{"formula": "Sc₄In₃AlN₈", "sg": "Pm", "case": "neutral V_{N} (next to 2 Al, 3 In and 1 Sc), 32-atom supercell, referenced to the pure elements", "xc": "DFT-r2SCAN", "formation energy E_f [eV]": 2.6}
{"formula": "YPt₄Ge", "case": "(001) film, film thickness ~14 Å, plane indexed on the ordered lattice, Sc replacing the outermost Y atoms", "xc": "HISS", "calculated Eg [eV]": 0.0}